Simulation summary

Formula; Symmetry; System; Functional; Remark; Result
tetragonal RuBiAgO4; P4/nmm, no. 129; -; r2SCAN+rVV10; the magnetic order is undecided; magnetization M 0.08 μB/atom
In2IrO5; C2/m; -; r2SCAN; -; "crystal density 8.56 g/cm3; energy relative to the most stable decomposition products 119 meV per atom; cohesive energy per atom 4.66 eV/atom"
Ba4TiTa3O12; P4/mmm; -; r2SCAN; -; mean atomic volume 13.6 Å^3/atom
VAu4Sb3; Cmmm; -; r2SCAN+rVV10; -; magnetization M 0.00 μB/atom
Ni9N; P4/mmm; -; r2SCAN; the magnetic order is undecided; "largest site-resolved magnetic moment 0.85 μB; saturation magnetisation μ_0M_s 0.61 T; absolute value of the spin polarization at EF 67 %; energetic preference for ferromagnetism over the lowest-lying alternative ordering 0.0 meV per magnetic atom"
orthorhombic PtCuAgS2; Pmm2, no. 25; -; r2SCAN+rVV10; -; heat of formation -0.29 eV/atom
monoclinic PdTe2O5; C2/c, no. 15; -; HSE06+D3; -; heat of formation -0.81 eV/atom
gamma-InSe; R3m; gap: G0W0, wavelength: 589, thickness: 500; r2SCAN+rVV10 with independent particles and G0W0's gap, at long wavelengths; -; "n(0) (IPA) 2.69; long-wavelength birefringence in the independent-particle approximation 0.158"
NaLi2Mn4N3S; P4mm; (111) surface; r2SCAN; perhaps lowered by a distortion; surface formation energy 0.40 J m⁻²
tetragonal GaZnCo4MoTa; P4/mmm, no. 123; -; r2SCAN; -; "crystal density 10.65 g/cm3; cohesive energy per atom 4.77 eV/atom; DOS at the Fermi level 0.198 per eV per atom"
rhombohedral FeRbO2; R-3c, no. 167; -; r2SCAN+U; -; magnetization M 0.00 μB/atom
triclinic V2BaO2F8; P-1, no. 2; -; HSE06; -; heat of formation -3.15 eV/atom
monoclinic BaTeO3; P21/m, no. 11; -; HSE06; -; energy release (−ΔE) on reactive uptake of CO2 1.54 eV per molecule
rock-salt SrO; -; -; diffusion Monte Carlo on cohesion (with LDA's fixed nodes, against r2SCAN); -; DMC correction to E_coh -0.13 eV/atom
(101) tetragonal Pd2FeMn surface; P4/mmm, no. 123; -; r2SCAN; -; work function φ 4.24 eV
orthorhombic CuLaSiTe4; I222, no. 23; -; r2SCAN+rVV10; -; "crystal density 5.94 g/cm3; energy relative to the most stable decomposition products 79 meV per atom; cohesive energy per atom 4.00 eV/atom; DOS at the Fermi level 0.02 per eV per atom"
monoclinic VNb2Se6S3; P21/m, no. 11; double counting: fixed, bands: pbesol, kelvin: 600; PBEsol+DMFT at 600 K with a fixed double counting, paramagnetic; -; "DMFT spectral gap in the paramagnetic state 0.0 eV; mass enhancement m*/m from DFT+DMFT 2.69; DMFT-calculated electronic heat capacity coefficient per f.u. 52.6 mJ/(mol K²); maximum persistent local magnetic moment along one axis in the paramagnetic state (DMFT) 1.11 μB; largest DMFT instantaneous on-site magnetic moment (z component) 1.95 μB"
orthorhombic ZrSrBaO4; Pmmn, no. 59; -; r2SCAN; -; "crystal density 5.61 g/cm3; energy relative to the most stable decomposition products 35 meV per atom; cohesive energy per atom 6.37 eV/atom"
orthorhombic TiCu2O5; Imma, no. 74; -; r2SCAN; -; mean atomic volume 12.1 Å^3/atom
orthorhombic Ba2Sb2Te5; Pnnm, no. 58; -; r2SCAN+rVV10; -; heat of formation -1.01 eV/atom
InWO; P-3; -; r2SCAN+rVV10; -; "crystal density 10.50 g/cm3; energy relative to the most stable decomposition products 65 meV per atom; cohesive energy per atom 5.64 eV/atom; DOS at the Fermi level 0.27 per eV per atom"
rhombohedral Mg5B4; R-3m, no. 166; -; r2SCAN; -; heat of formation -0.11 eV/atom
VAu5BeSb3; P4/mmm; -; r2SCAN+rVV10; the magnetic order is undecided; magnetization M 0.00 μB/atom
rhombohedral Cr3CaRb4Cl12; R-3, no. 148; -; r2SCAN+rVV10; -; "crystal density 3.09 g/cm3; energy relative to the most stable decomposition products 11 meV per atom; cohesive energy per atom 3.67 eV/atom"